According to r2SCAN, the (0001) surface of In1 N3 Ti4 (P63/mmc, no. 194) (outermost layer a half layer of In, subsurface Ti) has a surface relaxation Δz of the outer In atoms (relative to the slab center, outward positive) of -0.03 Å.